First-principles data

Formula, System, Functional, Remark, Result
amorphous indium zinc oxide with an atomic In:Zn ratio of 1:2, "O atom (bonded to 2 In and 2 Zn; 3.31 Å from the defect) at an O vacancy (charge +2; the missing O was bonded to 3 Zn; nearest metals Zn at 2.1 Å, Zn at 2.2 Å, Zn at 2.8 Å, Zn at 2.8 Å and Zn at 3.2 Å)", LAK on r2SCAN geometries, such values missed their lab check; a learned potential made the glass, ¹⁷O quadrupolar coupling constant C_Q -2.00 MHz
amorphous In-Ga-Zn oxide (In:Ga:Zn = 1:2:1), "O atom (bonded to 2 In, 1 Ga and 1 Zn; to 2 In and 2 Ga without the defect; 3.01 Å from the defect) at an O vacancy holding two H (charge +2; as one H on metal and a hydroxyl; the missing O was bonded to 1 In, 1 Ga and 1 Zn; nearest metals Zn at 1.9 Å, Ga at 2.1 Å, In at 2.9 Å, Ga at 3.3 Å and Ga at 3.3 Å)", HSE06 on r2SCAN geometries, such values missed their lab check; a learned potential made the glass, ¹⁷O quadrupolar coupling constant C_Q 3.42 MHz
amorphous Ga-Zn oxide (Ga:Zn = 1:5), "O atom (bonded to 2 Ga and 1 Zn; 3.88 Å from the defect) at interstitial H (charge +1; as a hydroxyl; nearest metals Zn at 2.5 Å, Zn at 2.6 Å, Zn at 2.6 Å, Zn at 2.7 Å and Zn at 2.7 Å)", r²SCAN, such values missed their lab check; a learned potential made the glass; includes a lasting rearrangement of the glass, ¹⁷O quadrupolar coupling constant C_Q 6.02 MHz; quadrupole asymmetry parameter η 0.47
amorphous In-Ga-Zn oxide (In:Ga:Zn = 2:1:3), "O atom (neighbours Zn at 1.92 Å (which has 4 O), Zn at 2.00 Å (4 O), Zn at 2.16 Å (4 O), In at 2.16 Å (5 O); 2.33 Å from the defect) at an O vacancy holding one H (charge +1; as H on metal; the missing O was bonded to 3 In and 1 Zn; nearest metals In at 2.0 Å, Zn at 2.3 Å, In at 2.4 Å, In at 2.5 Å and Zn at 2.8 Å)", r²SCAN, such values missed their lab check; a learned potential made the glass, ¹⁷O quadrupolar coupling constant C_Q 1.67 MHz; quadrupole asymmetry parameter η 0.62
amorphous InGaZnO4, "O atom (bonded to 1 In, 2 Ga and 1 Zn; 2.51 Å from the defect) at an O vacancy (charge +2; the missing O was bonded to 2 In and 2 Ga; nearest metals In at 2.2 Å, Ga at 2.3 Å, Ga at 2.4 Å, In at 2.7 Å and Ga at 3.3 Å)", LAK on r2SCAN geometries, such values missed their lab check; a learned potential made the glass, ¹⁷O quadrupolar coupling constant C_Q -3.41 MHz
amorphous indium gallium oxide with an atomic In:Ga ratio of 1:2, "O atom (bonded to 1 In and 2 Ga; to 2 In and 2 Ga without the defect; 3.15 Å from the defect) at interstitial H (charge +1; as a hydroxyl; nearest metals Ga at 2.3 Å, Ga at 2.4 Å, In at 2.8 Å, Ga at 3.0 Å and Ga at 3.0 Å)", r²SCAN, such values missed their lab check; a learned potential made the glass, ¹⁷O quadrupolar coupling constant C_Q 4.53 MHz; quadrupole asymmetry parameter η 0.65
amorphous indium zinc oxide with an atomic In:Zn ratio of 2:1, "O atom (bonded to 3 In and 1 Zn at 2.00 to 2.32 Å), quenched sample no. 7, free of defects", LAK on r2SCAN geometries, such values missed their lab check; a learned potential made the glass, ¹⁷O quadrupolar coupling constant C_Q -2.87 MHz
amorphous In-Ga oxide (In:Ga = 1:1), "O atom (bonded to 3 In; 2.80 Å from the defect) at an O vacancy (charge +2; the missing O was bonded to 1 In and 2 Ga; nearest metals In at 2.4 Å, Ga at 2.9 Å, In at 3.3 Å, Ga at 3.4 Å and Ga at 3.5 Å)", HSE06 on r2SCAN geometries, such values missed their lab check; a learned potential made the glass; includes a lasting rearrangement of the glass, ¹⁷O quadrupolar coupling constant C_Q 6.32 MHz
amorphous gallium zinc oxide with an atomic Ga:Zn ratio of 2:1, "O atom (bonded to 2 Ga and 1 Zn at 1.83 to 1.95 Å) (the 4th highest in coupling of 4 such), quenched sample no. 6, free of defects", r2SCAN with semicore states, such values missed their lab check; a learned potential made the glass, ¹⁷O quadrupolar coupling constant C_Q 4.63 MHz
amorphous indium zinc oxide with an atomic In:Zn ratio of 1:1, "O atom (bonded to 2 In and 2 Zn; 3.32 Å from the defect) at an O vacancy (charge 0; the missing O was bonded to 2 In and 2 Zn; nearest metals Zn at 1.7 Å, In at 1.8 Å, In at 2.1 Å, Zn at 2.3 Å and Zn at 3.0 Å)", r²SCAN, such values missed their lab check; a learned potential made the glass, ¹⁷O quadrupolar coupling constant C_Q -1.39 MHz; quadrupole asymmetry parameter η 0.80
amorphous 2:1:2 indium-gallium-zinc oxide, "O atom (bonded to 1 In, 2 Ga and 1 Zn; 3.92 Å from the defect) at interstitial H (charge +1; as a hydroxyl; nearest metals Zn at 2.5 Å, Zn at 2.6 Å, In at 2.8 Å, In at 2.8 Å and In at 3.2 Å)", r²SCAN, such values missed their lab check; a learned potential made the glass; includes a lasting rearrangement of the glass, ¹⁷O quadrupolar coupling constant C_Q 2.14 MHz; quadrupole asymmetry parameter η 0.84
amorphous Ga-Zn oxide (Ga:Zn = 1:2), "O atom (bonded to 1 Ga and 3 Zn; 2.96 Å from the defect) at an O vacancy holding one H (charge +1; as H on metal; the missing O was bonded to 1 Ga and 2 Zn; nearest metals Ga at 1.7 Å, Zn at 2.0 Å, Zn at 2.1 Å, Ga at 3.0 Å and Zn at 3.4 Å)", r²SCAN, such values missed their lab check; a learned potential made the glass, ¹⁷O quadrupolar coupling constant C_Q -1.45 MHz; quadrupole asymmetry parameter η 0.34
amorphous Ga-Zn oxide (Ga:Zn = 5:1), "O atom (bonded to 2 Ga and 1 Zn; 2.67 Å from the defect) at interstitial H (charge -1; as H on metal; nearest metals Zn at 1.7 Å, Ga at 1.7 Å, Zn at 2.8 Å, Ga at 3.1 Å and Ga at 3.1 Å)", LAK on r2SCAN geometries, such values missed their lab check; a learned potential made the glass; usually not the lowest form at this charge, ¹⁷O quadrupolar coupling constant C_Q 4.35 MHz
amorphous In-Ga oxide (In:Ga = 2:1), "O atom (bonded to 4 In; 3.15 Å from the defect) at interstitial H (charge +1; as a hydroxyl; nearest metals Ga at 2.6 Å, In at 2.7 Å, In at 2.8 Å, In at 2.8 Å and Ga at 3.1 Å)", r²SCAN, such values missed their lab check; a learned potential made the glass, ¹⁷O quadrupolar coupling constant C_Q 2.61 MHz; quadrupole asymmetry parameter η 0.79
amorphous indium zinc oxide with an atomic In:Zn ratio of 1:5, "O atom (bonded to 4 Zn; 3.04 Å from the defect) at an O vacancy holding one H (charge +1; as H on metal; the missing O was bonded to 2 In and 2 Zn; nearest metals Zn at 2.0 Å, Zn at 2.0 Å, In at 2.2 Å, In at 2.9 Å and Zn at 3.2 Å)", LAK on r2SCAN geometries, "such values missed their lab check; a learned potential made the glass; the sign means little, as η is near 1", ¹⁷O quadrupolar coupling constant C_Q -1.34 MHz
amorphous indium zinc oxide with an atomic In:Zn ratio of 5:1, "O atom (bonded to 3 In and 1 Zn; 2.69 Å from the defect) at an O vacancy with one H 3.4 Å away (charge -1; as H on metal; the missing O was bonded to 3 In and 1 Zn; the metals nearest to the vacant site are In at 1.7 Å, In at 2.0 Å, In at 2.4 Å, In at 2.5 Å and Zn at 3.7 Å)", r²SCAN, "such values missed their lab check; a learned potential made the glass; the structure isn't a minimum in HSE06; it may ionize in a larger cell; metals trap two of the electrons, and in HSE06 such forms are almost never as stable as charge +1", ¹⁷O quadrupolar coupling constant C_Q -1.80 MHz; quadrupole asymmetry parameter η 0.78